(010) Cl₃Li₂Tl surface (Immm), 10.2 Å film / HSE06 / E_vac − E_CBM 2.4 eV
LaYRhCu (F-43m), (110) surface, 7.4 Å film / PBEsol+DMFT / highest long-lived on-site d-electron moment in the paramagnetic (PM) phase 0.052 μB / largest instantaneous d-shell moment m_inst 1.213 μB / mass enhancement m*/m 1.021
YLuO3 (R-3), Sr substituting for Y, 1 in 6 / HLE17 / cell spin magnetic moment 1 μB / largest local spin magnetic moment μ_spin 0.185 μB
S₂SiTe₃Y₆ (C2/m) / r2SCAN / minimum distance between any two atoms 2.783 Å
ordered Cs₀.₅Rb₀.₅TcF₆ (R3̄m) / vdW-DF-C09 / volume 16 A^3/atom
Ca2MgAu (P4/mmm), neutral Ca vacancy, 32-atom cell, from the pure elements / r²SCAN+SOC (remark: doubtful: it includes the strain energy of another functional's geometry) / formation energy 1.5 eV
V3Co (Pm-3n), Cr substituting for V, 1 in 24 / r2SCAN / substitution energy 0.7 eV
ordered LaRh₂Ge₁.₅Si₀.₅ (P4̄m2), silver at the rhodium position (site 1 of 3), 1 in 16 / PBEsol / density of states within about 0.4 eV of the Fermi energy 0.635 states/eV per atom
NbS₄Te₂W₂ (Cm), 2D sheet, 2 layers / rVV10 / work function 5.5 eV
ordered Cd₀.₈Zn₀.₂Se₀.₄S₀.₄Te₀.₂ (C2) / r2SCAN (remark: doubtful) / directionally averaged hole effective mass (harmonic mean) 0.309 m0
CsOsF6 (R-3m) / PBEsol (remark: doubtful: two programs disagree under PBEsol) / refractive index at 193 nm 1.519
A-type promethium sesquioxide, neutral interstitial oxygen, 30-atom cell, Pm-rich / PBEsol / formation energy 6.9 eV
GaAlS3 (Pnma), (010) surface, 3.6 Å film / HISS (remark: doubtful: it includes the strain energy of another functional's geometry) / specific surface energy 0.3 J m-2
(101̄0) Al₃Ga₂RuSc₃ surface (P6̄2m), 5.7 Å film / r2SCAN / ⟨d_NN⟩ 2.592 Å / distance between the top and bottom atomic planes of the slab 4.466 Å / minimum distance between any two atoms 2.519 Å
CoF₆K₂ (Fm3̄m) / r2SCAN / E_f -2.5 eV atom⁻¹
YSeF (yttrium selenide fluoride) (Pnma), neutral selenium-site vacancy, 24-atom cell / HSE06 / calculated largest eigenvalue gap in the neighborhood of the Fermi level 1.941 eV / calculated HOMO-LUMO gap 0.773 eV